First-principles data

- ordered Ga0.5Al0.5Sb [#160], neutral gallium antisite on the antimony site (Ga(Sb)) (next to 3 Al and 1 Ga), 28 atoms per supercell, pure elements as reference: r²SCAN (remark: doubtful: it includes the strain energy of another functional's geometry) formation energy 2.2 eV